Simulation summary

cubic AlW3 in Pm-3n
functional: r2SCAN
isotropic Poisson ratio (VRH): 0.258
polycrystalline longitudinal sound velocity: 5.509 km s⁻¹
vt (polycrystal): 3.149 km s⁻¹
ΘD (elastic): 419.0 K

tetragonal CoMnO6Sr2 in P4/mmm
functional: PET-OMat-S (machine-learned potential)
wavenumber of the lowest-lying optical phonon at the Brillouin zone centre (negative if imaginary): 107.7 cm-1